## elemental silicon, Pt(Si)–O(i) complex, charge -1, spin 1/2, about Cs symmetry, nucleus: Si with 1 Pt at 2.34 Å and 3 Si at 2.34 to 2.36 Å, 2.34 Å from the atom with the most spin, mean of 2 alike
PBEsol on HSE06 geometries results
remark: not a gapped ground state in this method; sensitive to the k-mesh
net spin within the atom's Voronoi cell: 0.075 electrons